## Se at the Σ5 (210)/[001] symmetric tilt GB in body-centred cubic Mo, 0.89 nm² per solute atom
RPBE results
remark: only its sign in r2SCAN was checked against measurements
Rice-Wang change in the work of separation per solute atom (negative if embrittling) (solute left where the cleavage finds it): -2.49 eV

## restructured clean m-ZrO2(001) after adsorption of 0.9 HF molecules per nm², 1.07 nm² surface cell
HSE06//r2SCAN+rVV10 results
highest occupied level of the slab's upper half (relative to vacuum): -8.25 eV
lowest unoccupied level of the slab's upper half (relative to vacuum): -2.69 eV

## clean Ge(100)-p(2×2) with buckled dimers, band of the antisymmetric deformation of CH3 bonded to N (mixed with the antisymmetric deformation of CH3 bonded to C; scissor of CH2 bonded to C and N; 7 modes per cell) at the reacting site after the step Hf(NEtMe)4 → Hf(NEtMe)3* + NEtMe*, cell area 1.3 nm²
PBEsol results
remark: another conformer than in r2SCAN+rVV10; the product may have lower forms
harmonic wavenumber (intensity-weighted mean): 1400 cm-1

## wurtzite GaN (space group P63mc), As on N's site next to Cd on Ga's site, charge 0, spin 1/2, about Cs symmetry, nucleus: N with 3 Ga at 1.90 to 1.92 Å and 1 Cd at 2.12 Å, 3.47 Å from the atom with the most spin, mean of 3 alike
PBEsol on HSE06 geometries results
isotropic ¹⁴N hyperfine coupling a: 3.70 MHz
axial ¹⁴N hyperfine coupling b (A∥ = a + 2b): 3.64 MHz
quadrupole coupling eQVzz/h of ¹⁴N: -0.62 MHz
net spin on the atom (in its Voronoi cell): 0.070 electrons

## an O vacancy with added N near the interface of amorphous Al2O3 on β-Ga2O3(-201), 1.1 Å into the amorphous Al2O3 from interface 1
r2SCAN results
remark: one site in one model; shallow levels aren't counted; a more oxidized form may be more stable
stable charge with the Fermi level at the VBM of β-Ga2O3: 3 e
stable charge with the Fermi level at the CBM of β-Ga2O3: -1 e

## decomposition of chemisorbed or physisorbed SiH2F2 to surface-bound SiHF2 and H on Si/Ti-terminated Ti5Si3(0001)
rev-vdW-DF2 results
remark: the program warned about an electronic state
Si-H distance in the transition state (breaking bond): 2.73 Å
magnitude of the transition state's imaginary frequency (rigid slab): 383 cm-1
net Bader charge on the adsorbate in the transition state: -1.36 e
zero-point correction to the forward barrier: -0.08 eV

## 2H-aluminum nitride, calcium atom occupying an aluminum lattice site adjacent to a nitrogen-site vacancy (Ca_Al–V_N), charge +1, spin 1/2, about Cs symmetry, nucleus: Al with 3 N at 1.82 to 1.85 Å, with the most spin, mean of 2 alike
PBEsol on HSE06 geometries results
quadrupole coupling eQVzz/h of ²⁷Al: 20.7 MHz
net spin on the atom (in its Voronoi cell): 0.232 electrons

## amorphous InGaZnO4 with an amorphous Al2O3 overlayer, O atom (bonded to 1 H at 0.99 Å, 1 Ga at 1.91 Å and 1 Zn at 1.98 Å; bonded to the added H; 1.5 Å into the amorphous InGaZnO4 from the interface) at Fe on Ga's site with added H (charge +1; spin moment 5 μB; 1.6 Å into the amorphous InGaZnO4 from the interface) in a stack
HSE06 ΔSCF results
remark: atoms' shifts narrowly missed their lab check; one small model of the interface; the mean of any spin-split line
core-level O 1s binding-energy shift (relative to the same atom without the defect): 2.48 eV